monoclinic barium aluminum tin telluride BaAl$_{4}$SnTe$_{8}$ in C2, No. 5, temperature: 300 by self-consistent phonons (a learned potential corrected by r2SCAN, on DFT's structure as the potential relaxed it when warm) → minimum static SCPH frequency in the supercell at 300 K with a machine-learned potential corrected to r2SCAN -7 1/cm, static frequency of the softest cell-doubling mode at 300 K (SCPH, r2SCAN-corrected potential) -7 1/cm, static frequency of the lowest-lying zone-centre optic mode at 300 K by SCPH with an interatomic potential corrected to the r2SCAN level 30 1/cm, static frequency of the lowest zone-center optical phonon, if polar, at 300 K (SCPH, r2SCAN-corrected potential) 30 1/cm, degree of anharmonicity at 300 K with zero-point vibrations included (SCPH, ML potential corrected to r2SCAN) 0.26, volume at 300 K from SCPH with an r2SCAN-corrected machine-learned potential 35.16 Å³/atom
tetragonal Li$_{2}$HfPt$_{2}$Au intermetallic in P4/mmm, No. 123, temperature: 300 by self-consistent phonons (a learned potential corrected by r2SCAN, on DFT's structure as the potential relaxed it when warm) → minimum static SCPH frequency in the supercell at 300 K with a machine-learned potential corrected to r2SCAN 24 1/cm, static frequency of the softest cell-doubling mode at 300 K (SCPH, r2SCAN-corrected potential) 24 1/cm, static frequency of the lowest-lying zone-centre optic mode at 300 K by SCPH with an interatomic potential corrected to the r2SCAN level 61 1/cm, degree of anharmonicity at 300 K with zero-point vibrations included (SCPH, ML potential corrected to r2SCAN) 0.22, volume at 300 K from SCPH with an r2SCAN-corrected machine-learned potential 15.80 Å³/atom, SCPH lattice vibrational free energy at 300 K (r2SCAN-corrected machine-learned force field) -27.0 meV/atom
GeRuSe in Pmn21, temperature: 300 by self-consistent phonons (a learned potential corrected by r2SCAN+rVV10, on DFT's structure as the potential relaxed it when warm) → minimum static SCPH frequency in the supercell at 300 K with a machine-learned potential corrected to r2SCAN 51 1/cm, static frequency of the softest cell-doubling mode at 300 K (SCPH, r2SCAN-corrected potential) 77 1/cm, static frequency of the lowest-lying zone-centre optic mode at 300 K by SCPH with an interatomic potential corrected to the r2SCAN level 102 1/cm, σ^A (300 K, SCPH, r²SCAN+rVV10-corrected ML potential) 0.15, volume at 300 K from SCPH with an r2SCAN-corrected machine-learned potential 17.28 Å³/atom, SCPH lattice vibrational free energy at 300 K (r2SCAN-corrected machine-learned force field) -4.7 meV/atom
rhombohedral potassium iridium selenide KIrSe$_{2}$ in R$\bar{3}$m, No. 166, temperature: 300 by self-consistent phonons (a learned potential corrected by r2SCAN+rVV10, on DFT's structure as the potential relaxed it when warm) → minimum static SCPH frequency in the supercell at 300 K with a machine-learned potential corrected to r2SCAN 34 1/cm, static frequency of the softest cell-doubling mode at 300 K (SCPH, r2SCAN-corrected potential) 34 1/cm, static frequency of the lowest-lying zone-centre optic mode at 300 K by SCPH with an interatomic potential corrected to the r2SCAN level 104 1/cm, static frequency of the lowest zone-center optical phonon, if polar, at 300 K (SCPH, r2SCAN-corrected potential) 104 1/cm, σ^A (300 K, SCPH, r²SCAN+rVV10-corrected ML potential) 0.19, volume at 300 K from SCPH with an r2SCAN-corrected machine-learned potential 22.74 Å³/atom